Calculated properties

Compound; System; Functional; Remark; Isotropic hyperfine interaction constant of the ¹⁷O nucleus [MHz]; Principal ¹⁷O HFCC (smallest in magnitude) [MHz]; Principal ¹⁷O hyperfine coupling constant of intermediate magnitude [MHz]; Largest-magnitude principal value of the ¹⁷O hyperfine tensor [MHz]
amorphous InGaZnO4 of low density (5.53 g/cm³); "O atom (neighbours Ga at 1.86 Å (which has 4 O), In at 2.07 Å (4 O), In at 2.23 Å (6 O); 2.83 Å from the defect) at an O vacancy (charge +1; the missing O was bonded to 1 In, 1 Ga and 2 Zn; nearest metals Ga at 1.8 Å, Zn at 2.0 Å, In at 2.3 Å, Zn at 2.6 Å and Ga at 3.5 Å)"; LAK on r2SCAN geometries; "not checked against measurements; a learned potential made the glass; this form is never the stable one in HSE06"; -66.1; -54.1; -54.5; -89.5
a-InGaO (In:Ga = 1:1); "O atom (neighbours In at 2.16 Å (which has 5 O), In at 2.17 Å (4 O), In at 2.31 Å (6 O), In at 2.48 Å (6 O); 2.54 Å from the defect) at an O vacancy (charge +1; the missing O was bonded to 3 In; nearest metals In at 2.0 Å, In at 2.0 Å, In at 2.4 Å, Ga at 3.2 Å and In at 3.5 Å)"; LAK on r2SCAN geometries; "not checked against measurements; a learned potential made the glass; this form is never the stable one in HSE06"; -71.4; -62.0; -62.2; -89.9
a-InGaZnO (In:Ga:Zn = 2:3:1); "O atom (neighbours Ga at 1.82 Å (which has 3 O), In at 2.10 Å (6 O), In at 2.28 Å (5 O); 3.13 Å from the defect) at an O vacancy (charge +1; the missing O was bonded to 2 In and 1 Ga; nearest metals Ga at 1.6 Å, In at 2.5 Å, In at 2.6 Å, Zn at 2.9 Å and Ga at 2.9 Å)"; HSE06 on r2SCAN geometries; "not checked against measurements; a learned potential made the glass; this form is never the stable one in HSE06"; -59.4; -46.1; -46.3; -85.8
amorphous In-Ga-Zn oxide (In:Ga:Zn = 2:1:3); "O atom (neighbours Zn at 1.93 Å (which has 4 O), Zn at 2.01 Å (4 O), In at 2.13 Å (6 O), Zn at 2.14 Å (4 O); H at 2.17 Å; 2.17 Å from the defect) with the most spin in its sphere at interstitial H (charge 0; as H on metal; nearest metals Zn at 1.6 Å, Zn at 1.7 Å, Zn at 1.9 Å, Zn at 3.2 Å and Zn at 3.2 Å)"; LAK on r2SCAN geometries; "a learned potential made the glass; the structure isn't a minimum in HSE06; this form is never the stable one in HSE06"; -57.0; -31.0; -31.0; -110
amorphous Ga-Zn oxide (Ga:Zn = 1:1); "O atom (neighbours Ga at 1.85 Å (which has 4 O), Ga at 1.85 Å (3 O), Zn at 2.04 Å (4 O); 2.52 Å from the defect) at an O vacancy (charge +1; the missing O was bonded to 2 Ga and 2 Zn; nearest metals Ga at 1.7 Å, Zn at 2.0 Å, Ga at 2.5 Å, Zn at 2.7 Å and Zn at 2.9 Å)"; HSE06 on r2SCAN geometries; "not checked against measurements; a learned potential made the glass; this form is never the stable one in HSE06"; -86.0; -74.0; -74.0; -109
a-InGaZnO (In:Ga:Zn = 1:2:1); "O atom (neighbours Zn at 1.93 Å (which has 4 O), Ga at 1.99 Å (5 O), In at 2.15 Å (5 O), In at 2.21 Å (4 O); 3.57 Å from the defect) at an O vacancy holding one H (charge 0; as H on metal; the missing O was bonded to 1 In and 2 Ga; nearest metals Ga at 1.9 Å, In at 2.6 Å, Ga at 2.7 Å, In at 3.0 Å and In at 3.6 Å)"; LAK on r2SCAN geometries; "not checked against measurements; a learned potential made the glass; this form is never the stable one in HSE06"; -56.8; -46.6; -46.7; -77.1
a-InGaZnO (In:Ga:Zn = 1:4:1); "O atom (neighbours Ga at 1.88 Å (which has 4 O), Ga at 1.88 Å (4 O), In at 2.16 Å (5 O); 2.19 Å from the defect) at an O vacancy (charge +1; the missing O was bonded to 1 In and 2 Ga; nearest metals Ga at 1.8 Å, Ga at 1.9 Å, In at 2.2 Å, Ga at 3.0 Å and Ga at 3.2 Å)"; HSE06 on r2SCAN geometries; "not checked against measurements; a learned potential made the glass; this form is never the stable one in HSE06"; -69.0; -49.0; -50.0; -109
amorphous In-Ga-Zn oxide (In:Ga:Zn = 5:1:6); "O atom (neighbours Zn at 1.91 Å (which has 3 O), Zn at 1.98 Å (4 O), Zn at 1.98 Å (4 O), Zn at 2.07 Å (4 O); 3.52 Å from the defect) at an O vacancy (charge +1; the missing O was bonded to 1 In and 2 Zn; nearest metals Zn at 1.9 Å, Zn at 1.9 Å, In at 2.3 Å, Zn at 2.8 Å and Zn at 3.1 Å)"; r²SCAN; "not checked against measurements; a learned potential made the glass; it may ionize in a larger cell; this form is never the stable one in HSE06"; -26.9; -20.6; -20.8; -39.2
amorphous In-Ga-Zn oxide (In:Ga:Zn = 3:1:1); "O atom (neighbours In at 2.10 Å (which has 4 O), In at 2.24 Å (6 O), In at 2.42 Å (6 O), In at 2.50 Å (6 O); 3.35 Å from the defect) at an O vacancy (charge +1; the missing O was bonded to 4 In; nearest metals In at 2.1 Å, In at 2.2 Å, In at 2.6 Å, In at 2.6 Å and In at 3.7 Å)"; LAK on r2SCAN geometries; "not checked against measurements; a learned potential made the glass; it may ionize in a larger cell; this form is never the stable one in HSE06"; -39.9; -30.4; -30.6; -58.8
amorphous In-Ga-Zn oxide (In:Ga:Zn = 5:1:3); "O atom (neighbours Ga at 1.79 Å (which has 3 O), Zn at 2.01 Å (4 O), In at 2.16 Å (6 O); 3.21 Å from the defect) at an O vacancy (charge +1; the missing O was bonded to 2 In, 1 Ga and 1 Zn; nearest metals Ga at 2.1 Å, In at 2.2 Å, In at 2.5 Å, Zn at 2.5 Å and In at 3.5 Å)"; r²SCAN; "not checked against measurements; a learned potential made the glass; the structure isn't a minimum in HSE06; it may ionize in a larger cell; this form is never the stable one in HSE06"; -30.0; -22.5; -22.7; -44.9
amorphous In-Ga oxide (In:Ga = 1:2); "O atom (neighbours Ga at 1.83 Å (which has 4 O), Ga at 1.90 Å (3 O), Ga at 1.94 Å (5 O); 2.32 Å from the defect) at an O vacancy holding two H (charge +1; as H2; the missing O was bonded to 4 Ga; nearest metals Ga at 1.9 Å, Ga at 2.2 Å, Ga at 2.3 Å, Ga at 2.3 Å and Ga at 3.3 Å)"; LAK on r2SCAN geometries; "not checked against measurements; a learned potential made the glass; this form is never the stable one in HSE06"; -40.5; -29.2; -29.6; -62.6
a-InGaZnO (In:Ga:Zn = 1:1:2); "O atom (neighbours Zn at 1.93 Å (which has 4 O), In at 2.09 Å (6 O), In at 2.22 Å (6 O); 3.24 Å from the defect) at an O vacancy (charge +1; the missing O was bonded to 1 In and 2 Zn; nearest metals Zn at 1.9 Å, In at 2.0 Å, Zn at 2.4 Å, Zn at 2.8 Å and In at 3.4 Å)"; HSE06 on r2SCAN geometries; "not checked against measurements; a learned potential made the glass; this form is never the stable one in HSE06"; -39.7; -28.6; -28.8; -61.8
amorphous Ga-Zn oxide (Ga:Zn = 2:1); "O atom (neighbours Ga at 1.87 Å (which has 4 O), Zn at 1.97 Å (2 O), Zn at 1.99 Å (4 O), Zn at 2.17 Å (4 O); 2.87 Å from the defect) at an O vacancy (charge +1; the missing O was bonded to 1 Ga and 2 Zn; nearest metals Zn at 1.5 Å, Ga at 2.0 Å, Zn at 2.8 Å, Ga at 3.0 Å and Zn at 3.1 Å)"; LAK on r2SCAN geometries; "not checked against measurements; a learned potential made the glass; this form is never the stable one in HSE06"; -67.5; -56.7; -56.8; -88.8
a-InGaZnO (In:Ga:Zn = 1:3:2); "O atom (neighbours Ga at 1.88 Å (which has 3 O), Ga at 2.01 Å (4 O), Zn at 2.07 Å (5 O), In at 2.30 Å (5 O); 2.92 Å from the defect) at an O vacancy (charge +1; the missing O was bonded to 2 Ga and 1 Zn; nearest metals Ga at 1.7 Å, Ga at 1.8 Å, Zn at 2.0 Å, Ga at 2.7 Å and Zn at 3.4 Å)"; LAK on r2SCAN geometries; "not checked against measurements; a learned potential made the glass; this form is never the stable one in HSE06"; -50.4; -38.9; -39.2; -73.1
amorphous In-Ga-Zn oxide (In:Ga:Zn = 1:3:6); "O atom (neighbours Ga at 1.86 Å (which has 4 O), Ga at 1.87 Å (3 O), Zn at 2.10 Å (5 O); 3.18 Å from the defect) at an O vacancy (charge +1; the missing O was bonded to 2 Ga and 1 Zn; nearest metals Ga at 1.7 Å, Zn at 2.6 Å, Zn at 3.1 Å, Ga at 3.2 Å and Zn at 3.5 Å)"; HSE06 on r2SCAN geometries; "not checked against measurements; a learned potential made the glass; this form is never the stable one in HSE06"; -74.3; -65.0; -65.4; -92.4
a-InGaZnO (In:Ga:Zn = 1:1:4); "O atom (neighbours Zn at 1.99 Å (which has 3 O), In at 2.16 Å (5 O), Zn at 2.16 Å (4 O), In at 2.39 Å (6 O); 2.31 Å from the defect) at an O vacancy holding two H (charge +1; as two H on metals; the missing O was bonded to 2 In and 2 Zn; nearest metals Zn at 2.0 Å, In at 2.0 Å, Zn at 2.2 Å, In at 2.9 Å and Ga at 3.0 Å)"; HSE06 on r2SCAN geometries; "a learned potential made the glass; the structure isn't a minimum in HSE06; this form is never the stable one in HSE06"; -57.0; -25.0; -25.0; -120